Computed values

formula; symmetry; case; functional; remark; formation enthalpy [eV/atom]
ordered Ga0.4Al0.6As0.6Sb0.4; No. 44; -; PBEsol; -; -0.24
ordered Mg0.5Cd0.5S0.5Se0.5; No. 26; -; PBEsol; -; -0.95
Cu3Ag4AuAl; No. 8; -; r2SCAN; -; 0.00
Hf2ZnC; No. 194; -; HSE06; doubtful: it includes the strain energy of another functional's geometry; -0.61
ZrPt2Se4Te2; Cm; sheet, 1 layer; r2SCAN+rVV10+SOC; doubtful: it includes the strain energy of another functional's geometry; -0.61
Y7CoIrTe2; Cm; -; LDA; doubtful: it includes the strain energy of another functional's geometry; -0.76
Ir5Rh4Co; P4/mmm; -; PET-OMat-S (machine-learned potential); -; -0.01
MgY2Ni; No. 123; -; HSE06; -; -0.25
Pd3AgZn; No. 12; -; N12; doubtful: it includes the strain energy of another functional's geometry; -0.31
Al6P2As3Sb; No. 25; -; PBEsol; -; -0.40
SrLa2Mg3Pd6Hg3; No. 22; -; mBEEF; doubtful: it includes the strain energy of another functional's geometry; -0.70
InNiGe; No. 216; -; PET-OMat-S (machine-learned potential); -; -0.12
Ir6Zn3Al2Ga; No. 65; -; r2SCAN+SOC; -; -0.55
ordered CdSe0.25S0.25Te0.5; No. 6; -; PBEsol; -; -0.45
Mg6InGa5; No. 12; -; PBEsol; -; -0.13
ZrTi2V2N5; No. 139; -; r2SCAN+SOC; doubtful: it includes the strain energy of another functional's geometry; -1.57
Hf5MnFe4; No. 123; -; HSE06; doubtful: it includes the strain energy of another functional's geometry; 0.17
Sc6Te2Se; No. 12; -; r2SCAN; -; -1.02
CsCuSe; No. 63; -; PBEsol; -; -0.69
YLuSc2In2O; Cmcm; -; r2SCAN; -; -1.35
Rb4Hg2O; C2/m; -; BEEF-vdW; doubtful: it includes the strain energy of another functional's geometry; -0.50
NbCo4Ag; No. 216; -; LDA; -; -0.05
Ge3SSe5; P31m; -; PET-MAD-S 1.6+D3(BJ) (machine-learned potential); -; -0.20
Pt5NiGe4; No. 38; -; r2SCAN; -; -0.41